DFT results

Co2Ni2Cu3 (Imm2, #44), -1% uniaxial strain along [001] | r²SCAN | net moment 0.71 μB per atom
Co5Pd4Ni (P3m1) | LDA | net moment 1.07 μB per atom
FeAlPb (I4mm, #107) | GGA-PBEsol (remark: doubtful: two programs disagree under PBEsol) | net moment 0.43 μB per atom
CoNi (P4/nmm, #129) | optB86b-vdW | net moment 1.09 μB per atom [measured: Co0.5Ni0.5 (alloy, fcc, Fm-3m): saturation moment per atom 1.173 μB (298 K)]
Sr2CuFeO3Se (P4/nmm, #129), on the lattice of Ca2CuFeO3Se | r²SCAN | net moment 0.58 μB per atom
Ba2SrFe3O9 (P-3m1, #164), +1.5% shear strain between [11-20] and [1-100] | r²SCAN | net moment 0.80 μB per atom
Ba2VO3H (Immm, #71), at 12 GPa | r2SCAN+rVV10 | net moment 0.00 μB per atom
FeRuPt4Ni4 (P4mm, #99) | WC | net moment 0.62 μB per atom
Fe2CuPdTe8 (C2/m, #12) | PBEsol+SOC | net moment 0.09 μB per atom
FeB (Pnma), spins up-down-up-down | MS1 | net moment 0.00 μB per atom [measured: FeB (FeB type, Pnma): saturation moment per atom 0.56 μB (bulk magnetic measurements)]
TiRhCoPb (R3m, #160), on the lattice of TiRhCoSn | r²SCAN | net moment 0.00 μB per atom
FeNi2Ga (P4/mmm, #123) | LDA | net moment 0.74 μB per atom [measured: FeNi2Ga (orthorhombic martensite): saturation moment per atom 0.792 μB (5 K)]
RbIrAsO6 (P312, #149) | SCAN | net moment 0.30 μB per atom
Mn2NiIn3 (P4/mmm, #123), +3% biaxial strain in the (110) plane | r²SCAN | net moment 1.16 μB per atom
HfTi2Cr2N5 (R3m, #160), +2.4% biaxial strain in the (0001) plane | GGA-PBEsol | net moment 0.49 μB per atom
Rb2VCl2Br4 (I4/mmm, #139), spins up-up-down | r²SCAN | net moment 0.04 μB per atom
Ba2UMnS6 (Fm-3m, #225), +1% uniaxial strain along [110] | r²SCAN | net moment 0.50 μB per atom
gamma-MnS (P63mc), spins up-down-up-down | GGA-PBEsol | net moment 0.00 μB per atom
Mo2CrN (P6_3/mmc, #194) | mBEEF | net moment 0.67 μB per atom
infinite-layer LaNiO2, +1.6% uniaxial strain along [001] | HISS | net moment 0.25 μB per atom
NiGeO3 (R-3), R-3 order with 62% unlike pairs | N12 (remark: not the ground state) | net moment 0.40 μB per atom
SrFeBi2O6 (R3, #146) | GGA-PBEsol | net moment 0.40 μB per atom
Ti2CrN3 (I4/mmm, #139), -2.25% biaxial strain in the (001) plane, other dimensions held | LAK | net moment 0.33 μB per atom
Fe3Co3Pt2 (Pmm2, #25) | GGA-PBEsol | net moment 1.76 μB per atom